{"compound": "HfTiN2", "space_group": "P4/mmm", "method": "LAK", "V/N [Å³/atom]": 10.9}